Simulation summary

Al2B4NP5 (C222, No. 21) by r²SCAN -> formation energy -0.20 eV per atom
InMg6Zn5 (Imm2, No. 44) by PET-MAD-S 1.6 (machine-learned potential) -> formation energy -0.04 eV per atom
FeGaMo (I4mm, No. 107) by GGA-PBEsol (remark: doubtful) -> formation energy -0.12 eV per atom
Si3GeC2O4 (C2) by MACE-MPA-0+D3(BJ) (machine-learned potential) -> formation energy -1.45 eV per atom
CLiNaO3 (C2/m, No. 12) by GGA-PBE (remark: doubtful: it includes the strain energy of another functional's geometry) -> formation energy -1.71 eV per atom
InAlO3 (R3c) by r²SCAN (remark: doubtful: it includes the strain energy of another functional's geometry) -> formation energy -2.50 eV per atom
hexagonal Cl3La by r²SCAN+D4 (remark: doubtful: it includes the strain energy of another functional's geometry) -> formation energy -2.84 eV per atom [measured: formation enthalpy = -253.1 kcal/mol (298 K)]
Lu2SO2 (Ima2) by MACE-MPA-0+D3(BJ) (machine-learned potential) -> formation energy -3.26 eV per atom
Al5Ga (C2/m, No. 12) by PET-OMAD-S (machine-learned potential) -> formation energy 0.01 eV per atom
Mo4S4Se3Te (Pm) by r²SCAN (remark: doubtful: it includes the strain energy of another functional's geometry) -> formation energy -0.79 eV per atom
C6HfTa2W3 (Pm, No. 6) by GGA-PBEsol -> formation energy -0.33 eV per atom
3R-S2W, ultrathin sheet, 1 layer by r²SCAN (remark: doubtful: it includes the strain energy of another functional's geometry) -> formation energy -0.89 eV per atom
ZrVAs2Cl2 (Pm) by MACE-MPA-0 (machine-learned potential) (remark: doubtful: it includes the strain energy of another functional's geometry) -> formation energy -0.78 eV per atom
Sn3SiO8 (C2) by MACE-MPA-0 (machine-learned potential) -> formation energy -1.94 eV per atom
ThCr2Si2-type As2BaFe2 by PET-OMat-S (machine-learned potential) -> formation energy -0.53 eV per atom
Zr2PdZn (P4/mmm) by GGA-PBE (remark: doubtful: it includes the strain energy of another functional's geometry) -> formation energy -0.44 eV per atom